First-principles data

DFT-r2SCAN gives solute Bi atoms in Ta2C (tantalum hemicarbide) (space group P-3m1, #164) (rich limits set by the pure elements or spontaneous vacancies, ignoring other compounds) (remark: this method missed its lab check) an activation energy for Ta-vacancy-mediated diffusion at equilibrium under Ta-rich conditions, referenced to the most stable site of 8.20 eV and an equilibrium activation energy for diffusion by the Ta vacancy mechanism, relative to its most stable site (C-rich limit) of 7.10 eV.

DFT-r2SCAN predicts that dissolved Cr in TaN (space group P-62m) (rich limits set by the pure elements or spontaneous vacancies, ignoring other compounds) (remark: this method missed its lab check; may not be converged with the cell's size; this route is in doubt) has an activation energy for Ta-vacancy-mediated diffusion at equilibrium under Ta-rich conditions, referenced to the most stable site of 6.86 eV and an equilibrium activation energy for diffusion by the Ta vacancy mechanism, relative to its most stable site (N-rich limit) of 4.16 eV.